Simulation summary

slab of Si(111) whose top-layer atoms are each capped with one H, etch step (*Si)GeH2F + HCl(g) → *SiH + GeH2ClF(g) (HCl breaking the last Ge-Si back bond), 1.15 nm² cell by HSE06-D3(BJ)//r²SCAN+rVV10 with a ωB97M-V cluster correction (remark: not checked against measurements) → reactant adsorption energy (negative if bound) -0.31 eV, reaction energy ΔEr (free reactants → free products) -0.23 eV, reaction energy from separated reactants to adsorbed products -0.45 eV, desorption energy of the gas-phase product 0.22 eV